r2SCAN+rVV10 shifted to the HSE06 gap gives C5H12F5N2P in Cc a refractive index at long wavelengths of 1.56, an electronic permittivity of 2.43, a refractive index at 589 nm of 1.58, a birefringence at long wavelengths of 0.140, a birefringence at 589 nm of 0.160 and a Abbe number of 41.